Computed values

Crystal  Space group  System  Method  Remark  Result
Cl-covered Si(001)-2×1  -  reaction Si2H6(g) + Cl* → SiH3* + SiH3Cl(g) (exchange with a surface group; the two bonds swap partners) at a surface Ge atom next to Si, 2.36 nm² cell  r2SCAN+rVV10  -  zero-point energy correction to the activation energy from the adsorbed state -0.01 eV; difference in zero-point energy between the transition state and the separated reactants 0.01 eV; change in the pre-reaction adsorption energy on including ZPE 0.02 eV; ZPE correction to the reaction energy, separated reactants → separated products 0.04 eV
1,2,4-triazole adsorbed on β-Si3N4(0001) with 6.0 F and 6.0 NH per nm²  -  molecular adsorption, coverage 0.67 nm⁻²  RPBE-D3//r2SCAN+rVV10  not checked against measurements  E<sub>ads</sub> (negative for stable adsorption) -0.49 eV
oxygen vacancy near the HfO<sub>2</sub>/Si(001) interface  -  HfO<sub>2</sub>/Si(001) interface 1 (upper Si face), 0.3 Å into the a-HfO<sub>2</sub>, site coordinated by 1 Hf and 2 Si  DFT-r2SCAN  one site in one model; the defect moves or rebonds away from this site; a nearby site is lower; a lower structure may be missing; the same calculation in HSE06 missed its lab check  effective correlation energy U (negative for negative-U behavior), charge state +1 -0.27 eV
Ca<sub>2</sub>Os<sub>3</sub>B<sub>5</sub>  #5  r2SCAN-relaxed structure, b < c < a  LAK + Boltzmann transport with a constant mean free path  not checked against measurements  orbital MR (B ⊥ I, Bλ = 100 T nm, three-axis average) 0.68 %; orbital MR (B ⊥ I, Bλ = 1000 T nm, three-axis average) 22 %; longitudinal orbital MR (three-axis average, field × mean free path = 100 T nm) 0.59 %; longitudinal orbital MR (three-axis average, field × mean free path = 1000 T nm) 24 %
amorphous InGaZnO4 with 6.9 OH per nm²  -  C atom (in C4H10Al; bonded to 3 H and C; C-C 1.54 Å) of reacted AlEt3 (split into C4H10Al (on O) and C2H5 (on Ga)), coverage 0.86 per nm²  HSE06 ΔSCF on r2SCAN+rVV10 geometries  not checked against measurements; one small patch, and a learned potential made the glass; the surface is metastable, as it has a lower form; other products may be lower  C 1s CLS (zero at C attached to 3 H and C in gas-phase AlEt3) -0.39 eV
Cu (fcc)/ZrSi<sub>2</sub> (C49) interface in the (111)/(001) orientation  -  bottom layer named first, 19:4 surface-cell coincidence, residual strain ≤ 2.4%, close-packed rows at 1° to those of the preceding crystal  DFT-r2SCAN  an idealized interface  lower copper net Bader charge per unit area -1.8 e/nm²; net Bader charge per unit area on the top ZrSi<sub>2</sub> 1.8 e/nm²
Si(100)-(2×1), with one OH and one H on each dimer, and every OH on the same side of the row  -  reaction O-H* + O-AlCl2* → (O)2AlCl* + HCl (later ligand exchange; following O-H* + AlCl3 → O-AlCl2* + HCl; the grafted Al is bonded to one O and one OH of the surface), 1.18 nm² cell  transition-state theory on r2SCAN+rVV10  this method missed its lab check on barriers; the products lie above the transition state  common logarithm of the reaction rate constant over the barrier (s⁻¹) at T = 100 °C 0.0; common logarithm of the reaction rate constant over the barrier (s⁻¹) at T = 200 °C 2.7; common logarithm of the reaction rate constant over the barrier (s⁻¹) at T = 300 °C 4.5; common logarithm of the reaction rate constant over the barrier (s⁻¹) at T = 400 °C 5.8
the gas-phase dissociative electron attachment e⁻ + Ir(O2CH) → Ir + O2CH⁻  -  -  CCSD(T)//ωB97X-D3(BJ)  not checked against measurements; a ground state's spin is unsure  thermochemical reaction threshold ΔE(0 K) -0.28 eV